Calculated properties

* NiPdSn8 (C222): r2SCAN (remark: doubtful) density of states within about 0.2 eV of the Fermi level 0.346 states/eV per atom
* GaAu3Te4 (I-42m): PBEsol volume 29.3 Å³ per atom
* Ir2Ti3Ta3 (R32): r2SCAN+rVV10 density of states within about 0.2 eV of the Fermi level 0.671 states/eV per atom
* Ni8Fe3Mn (Fmmm): r2SCAN density of states within about 0.4 eV of the Fermi level 0.656 states/eV per atom, spin polarisation near the Fermi level -56.49 %, largest spin moment on one atom 3.639 μB
* BiZr2As (R-3m): PBEsol elastic Debye temperature 289.9 K
* Ru6Pd5Ni (Immm): PET-OMat-S (machine-learned potential) volume 14.1 Å³ per atom
* ZrNbO4 (R-3m), +1% uniaxial strain along [0001]: LAK density of states within about 0.2 eV of the Fermi level 1.067 states/eV per atom
* HgNaSe (C2/m), +2% uniaxial deformation along [001], cell otherwise fixed: HSE06 (remark: doubtful) electron effective mass 0.23 electron masses